Computed values

Na2LiSb (Fm-3m)
functional: PBEsol
highest zone-center phonon frequency of the computed cell: 218.4 cm-1